First-principles data

Sc2SeS in P6_3/mmc / r2SCAN / formation energy: -2.05 eV per atom